Simulation summary

- elementary step CH2NH2* + * → CHNH2* + H* on NbSi2(10-12) with Si termination: RPBE//rev-vdW-DF2 (remark: the surface itself rearranges) ETS − EIS, with the adsorbed reactant as initial state 1.25 eV
- wurtzite GaN alloyed with Yb at 25% of the cation sites, stress-free, one quasi-random Ga36Yb12N48 cell, single domain: r²SCAN+rVV10 (remark: this method missed its lab check) piezoelectric charge coefficient (d33) 10.5 pm/V, piezoelectric charge coefficient (d31) -4.5 pm/V, piezoelectric charge coefficient (d15) -4.2 pm/V, d33,f (clamped film, along c) 6.31 pm/V
- cubic HgTl (#221), r2SCAN structure: PBEsol ρ₀λ product (constant mean free path approximation) 8.99 ×10⁻¹⁶ Ω m²
- amorphous SiO2 with 4.1 Si-CH3 groups/nm², surface Si atom (bonded to 2 O and C, and to F of the adsorbate; 1.9 Å below the adsorbate-free surface's top heavy atom) beside reacted F2 (split into F (on Si) and CH3F (with CH3 from the slab, with no bond to the surface)), coverage 0.69 per nm²: HSE06 ΔSCF on r²SCAN+rVV10 geometries (remark: its lab check passed, but had no case like this; one small patch, and a learned potential made the glass; other products may be lower) Si 2p3/2 BE (vs. E_vac of the adsorbate-free surface, one-point calibration to experiment) 107.75 eV, ΔEB(Si 2p3/2) relative to the substrate line -0.35 eV
- WC-type tantalum(III) nitride, Zr(Ta): PBEsol (remark: not checked against measurements) relaxation volume 2.8 Å3, slope of the defect formation energy versus biaxial strain in the (001) plane (tensile positive) -113 meV/%, strain derivative of the defect formation energy under uniaxial tension along [100] -40 meV/%
- Ir(Me-amd)(CO) adsorbed on Ir(111), Me-amd: N,N'-dimethylacetamidinate: rev-vdW-DF2 shortest iridium-iridium bond from adsorbate to surface 2.48 Å, smallest bond length between N of the adsorbate and Ir of the surface 2.08 Å, smallest bond length between C of the adsorbate and Ir of the surface 2.02 Å, r_max(C–N), adsorbate-internal bonds 1.49 Å, internal C-C bond length of the adsorbate 1.51 Å, Ir-N bond length of the adsorbed species 2.14 Å
- Si(110), with one H on each top Si atom, after adsorbing 4.8 HF per nm², 1.25 nm² cell: r²SCAN+rVV10 (remark: a rebuilt layer, which a real surface needn't reach; this method missed its lab check on level shifts) vacuum potential energy step change from the unmodified surface, relative to the deep-slab potential 0.61 eV
- HfZrO4 (Pc), Y on Zr's site next to interstitial H, polar orthorhombic phase, Hf and Zr in alternate (001) planes, charge 0, C1 symmetry, local vibrational mode: the highest of 3, mainly a stretch of O-H: RPBE at r²SCAN's lattice mode frequency (harmonic) 3482 cm^-1
- subsurface interstitial O under the Ni-terminated δ-Ni2Si(100) surface, axes b < a < c, the most weakly bound atom of an adsorbed layer of 5.7 O atoms/nm² (3 per cell), with the others left on the surface, most stable site 2.15 to 4.3 Å deep: BEEF-vdW on rescaled rev-vdW-DF2 geometries (remark: the same calculation in rev-vdW-DF2 missed its lab check on pure metals; reference state: metastable, as a structure with a displaced host atom lies lower) energy difference ΔE with respect to O at the surface adsorption site 2.39 eV
- In_Hf near the a-HfO2/a-InGaZn4O7 interface, 5.8 Å into the amorphous HfO2 from interface 1, at a site bonded to 7 O: r2SCAN (remark: one site in one model; shallow levels aren't counted) only stable charge state within the gap of amorphous InGaZn4O7 -1 e
- InGaZnO4 (P2/m), Mg on Zn's site next to interstitial O, with its cations ordered, in its lowest form at each charge: HSE06 (remark: the pair may not be bound; not checked against measurements) minimum principal component of the elastic dipole tensor for q = 0 (positive = expansive) 5.8 eV, P2 (q = 0), elastic dipole tensor eigenvalue with P1 ≤ P2 ≤ P3 (positive for expansion) 9.6 eV, highest principal component of the elastic dipole tensor, P_max (charge state 0, positive for expansion of the host) 13.0 eV
- the gas-phase dissociation AlH3(AsH3) → AlH3 + AsH3: B2GP-PLYP-D3(BJ)//ωB97X-D3(BJ) (remark: not checked against measurements) bond dissociation energy D_0 0.47 eV